Ru (P63/mmc), copper as a solute on the (0001) face, (01-19) vicinal surface, no reconstruction, A/B step alternation, avg. terrace width 10.5 Å, B step (close-packed edge, triangular microfacet), 1 Cu per 8.1 Å of step length, E = 0 for Cu on a top-layer Ru site at mid-terrace by r2SCAN+rVV10 on rescaled PBEsol geometries (remark: not checked against measurements) -> site energy of the solute embedded in the step edge in place of one ruthenium atom -0.17 eV, site energy of the solute embedded in the lower terrace in place of a top-layer ruthenium atom at the step foot 0.65 eV, site energy as a step-attached adatom (extra Ru atom referenced to the bulk) 0.03 eV, site energy as a terrace adatom (extra Ru atom referenced to the bulk) 0.65 eV
bare (0001)-oriented cobalt surface, ordered monolayer of the phosphonic acid C8H19O3P (R-PO(OH)2 → RPO3H* + ½ H2, R = octyl), 4.76 molecules/nm², 1 per cell by r2SCAN+rVV10 on rev-vdW-DF2 geometries (remark: this kind of calculation missed its lab check; such changes were mostly too negative) -> ΔΦ -1.73 eV